formula & space group & case & functional & remark & result & experimental value \\
\hline
PtYbGe (010) surface & Pnma, no. 62 & 8.7 Å thick & PBEsol & - & surface energy 1.4 J/m2 & - \\
YLa$_{2}$Sb$_{2}$ & P4/mbm, no. 127 & - & HSE06 & - & density of states within about 0.2 eV of the Fermi level 0.836 states/eV per atom & - \\
Ga$_{2}$InBaGe & C2, no. 5 & - & AM05 & - & density of states within about 0.2 eV of the Fermi level 0.286 states/eV per atom & - \\
TaB$_{2}$ (tantalum diboride) & P-3m1, no. 164 & Zn atom occupying a Ta lattice site, on 1 of 18 sublattice sites & MS0 & doubtful: it includes the strain energy of another functional's geometry & substitution energy 2.3 eV & - \\
MoW$_{3}$C$_{4}$ & P-6m2, no. 187 & neutral C vacancy (next to 3 Mo and 3 W), 32-atom cell, μ$_{i}$ = μ$_{i}$(pure element) & optPBE-vdW & - & formation energy 2.6 eV & - \\
Bi$_{2}$CaS$_{4}$ & R-3m, no. 166 & freestanding sheet, 2 monolayers & HSE06+D3 & - & electron affinity 4.6 eV & - \\
Cu5SnAs & P4/mmm & neutral Cu vacancy (11-fold site), 28-atom cell, from the pure elements & PET-OMat-S (machine-learned potential) & - & formation energy 0.0 eV & - \\
Ba2PtPdGa6 & R-3m & (11-20) surface, 13.1 Å film & optPBE-vdW & - & computed band gap 0.0 eV & - \\
CBiO$_{3}$ & - & neutral C vacancy in a sheet, 40-atom simulation cell & mTASK & - & net spin moment of the cell 4 μB; largest spin moment on one atom 0.767 μB & - \\
ZrS$_{3}$ (zirconium trisulphide) & - & freestanding sheet & rev-vdW-DF2 & - & electron affinity 4.9 eV & - \\
Si$_{2}$Se & Cmcm, no. 63 & freestanding sheet, 3 monolayers & mTASK & - & ionization energy 4.8 eV & - \\
Ti$_{2}$ScBa$_{3}$O$_{9}$ & P-3m1, no. 164 & - & PBEsol & - & density of states within about 0.4 eV of the Fermi level 0.554 states/eV per atom; largest spin moment on one atom 0.083 μB & - \\
BiCaBa$_{2}$O$_{6}$ & R-3, no. 148 & - & PBEsol & - & density of states within about 0.2 eV of the Fermi level 0.868 states/eV per atom & - \\
PtHfSe$_{2}$Te$_{2}$ & P-3m1, no. 164 & neutral Hf vacancy, 24-atom simulation cell & HSE12 & - & density of states within about 0.4 eV of the Fermi level 0.292 states/eV per atom & - \\
PdBa$_{2}$Se & R-3m, no. 166 & neutral Ba vacancy, 28-atom simulation cell & mBEEF & doubtful & net spin moment of the cell 2.001 μB & - \\
AgBi2O3F & P21/m & - & optPBE-vdW & - & computed smallest direct gap 2.155 eV & - \\
Pt3Cu4 & R3m & - & MEAM (force field) & - & volume 14 Å³/atom & - \\
TiHfS$_{3}$Se & Pm, no. 6 & - & r2SCAN+D3(BJ) & - & volume 21 Å³/atom & - \\
RbLi2F3 & I4/mmm & (100) surface, 3.8 Å film & WC & - & surface energy 0.4 J/m2 & - \\
Mn$_{3}$LaGe$_{2}$ & P6$_{3}$/mmc, no. 194 & Cu atom occupying a Mn lattice site (7-fold site), dopant: Cu, 16.7% & MGGAC & doubtful: the result may owe much to the strain of another method's geometry & density of states within about 0.4 eV of the Fermi level 0.715 states/eV per atom; spin polarisation near the Fermi level -40.69 %; net spin moment of the cell 19.18 μB & - \\
W$_{3}$TaSSe$_{7}$ & Cm, no. 8 & - & optB88-vdW & doubtful: it includes the strain energy of another functional's geometry & formation energy -0.6 eV/atom & - \\
HgCd$_{3}$S$_{3}$Se (010) surface & Cm, no. 8 & 4.2 Å thick & HSE06 & - & computed band gap 3.0 eV & - \\
LiTaO$_{3}$ (lithium metatantalate) & Cmcm, no. 63 & (010)-oriented surface, 3.8 Å thick & SCAN & doubtful: it includes the strain energy of another functional's geometry & surface energy 3.4 J/m2 & - \\
SnZrSe$_{4}$ & P2$_{1}$/m, no. 11 & freestanding sheet, number of layers: 1 & optB86b-vdW & - & electron affinity 5.3 eV & - \\
Rh2O3(II)-type gallium sesquioxide (010) surface & - & 7.5 Å thick & HSE06 & - & computed smallest direct gap 2.651 eV & bulk Ga2O3 (β, C2/m): smallest direct gap 4.9 eV (ARPES) \\
Co$_{3}$Ir$_{4}$Ru & P4/mmm, no. 123 & - & r2SCAN-L & doubtful: it includes the strain energy of another functional's geometry & formation energy 0.0 eV/atom & - \\
WTi$_{2}$Hf$_{3}$ & Cmmm, no. 65 & - & LDA & doubtful: the cell and its end members may not have kept one structure & energy of mixing from Ti5W and Hf5W in the Cmmm structure 35.14 meV/atom & - \\
LaNa$_{3}$Cl$_{6}$ (11-20) surface & R-3, no. 148 & 7.0 Å thick & PBEsol & - & surface energy 0.1 J/m2 & - \\
GaAgMg$_{2}$Ba & I4mm, no. 107 & neutral Ga-on-Ag antisite defect, 25-atom cell, μ$_{i}$ = μ$_{i}$(pure element) & WC & doubtful: it includes the strain energy of another functional's geometry & formation energy -0.6 eV & - \\
Al$_{9}$InSb$_{10}$ & P1, no. 1 & Mg atom occupying an Al lattice site (site 9 of 9), on 1 of 18 sublattice sites & PBEsol & - & substitution energy 0.3 eV & - \\
Al$_{8}$Mo$_{2}$Ti & Cm, no. 8 & Zr atom occupying a Ti lattice site, on 1 of 5 sublattice sites & PET-MAD-S 1.6 (machine-learned potential) & - & substitution energy 0.1 eV & - \\
CdAg$_{2}$SiS$_{3}$Se (010) surface & Cm, no. 8 & 7.8 Å thick & WC & - & computed band gap 1.5 eV & - \\